{"formula": "YCaB4", "sg": "P6/mmm", "xc": "DFT-PBEsol", "electronic density of states near the Fermi level (within about 0.2 eV) [states/eV per atom]": 0.268, "G_Hill [GPa]": 130.0, "Young's modulus (Voigt–Reuss–Hill average) [GPa]": 300.7, "c11 [GPa]": 336.5, "c12 [GPa]": 47.16, "c13 [GPa]": 60.45}
{"formula": "Hf4SSe7", "sg": "P3m1", "xc": "rVV10", "effective mass of electrons [m₀]": 0.48}
{"formula": "AlZnMg", "sg": "Imma", "xc": "DFT-HSE06", "remark": "without LO-TO splitting", "ω_max(Γ) [1/cm]": 374}
{"formula": "GaMg2", "sg": "P-62m", "xc": "DFT-HSE06", "theoretical band gap [eV]": 0.00}
{"formula": "RhMn3", "sg": "Pm-3m", "xc": "PBEsol+DMFT", "largest screened d-shell local moment in the paramagnetic phase [Bohr magnetons]": 1.185, "largest equal-time local magnetic moment of any d shell [Bohr magnetons]": 2.383, "quasiparticle mass renormalisation": 2.571}
{"formula": "CdZnGe2Bi4", "sg": "I-4", "case": "-4.5% isotropic strain within the (001) plane", "xc": "DFT-HSE06", "theoretical band gap [eV]": 0.00}
{"formula": "ScZrCu6", "sg": "P4/mmm", "xc": "r2SCAN+SOC", "mean atomic volume [Å³ per atom]": 14.6}
{"formula": "InIr2Y2", "sg": "Immm", "case": "-1.5% isotropic strain within the (100) plane", "xc": "DFT-HSE06", "theoretical band gap [eV]": 0.00}
{"formula": "AgAu4", "sg": "I4/mmm", "xc": "TM", "mean atomic volume [Å³ per atom]": 17.0}
{"formula": "AlPd6Ta", "sg": "P4/mmm", "xc": "PET-OMat-S (machine-learned potential)", "mean atomic volume [Å³ per atom]": 15.2}
{"formula": "SnHf3O8", "sg": "P-43m", "xc": "DFT-HSE06", "theoretical band gap [eV]": 5.88}
{"formula": "AlSc3Mg2O8", "sg": "R-3m", "xc": "DFT-r2SCAN", "remark": "without LO-TO splitting", "ω_max(Γ) [1/cm]": 665}